Computed values

Task: estimate the PBEsol+U+V result for Cs2MnCl5 (P4/mmm) (element: Mn).
Answer: mean U by linear response 5.82 eV, mean V to the ligands by linear response 0.24 eV and d share of the valence-band top by PBEsol+U+V 3 %